First-principles data

Task: estimate the PBEsol result for orthorhombic Mo-Cu compound Mo3Cu [#71] (remark: without LO-TO splitting).
Answer: ω_max(Γ) 255 cm⁻¹

Q: What does PET-OMat-S+D3(BJ) (machine-learned potential) give for Ba4Li3AgP4 [Imm2]?
A: The mean atomic volume is 24.9 Å^3/atom.